compound & symmetry & system & functional & remark & result \\
\hline
potassium zinc oxide K₂Zn₃O₄ & C2/c & neutral O vacancy defect (site 1 of 2), relative to the pure elements, supercell of 36 atoms & HSE06 & doubtful: it includes the strain energy of another functional's geometry & defect formation energy 3.92 eV \\
VPtSe4 & C2/m & sheet, 2 layers & HSE06+D3(BJ) & - & largest spin moment on one atom 1.315 μB \\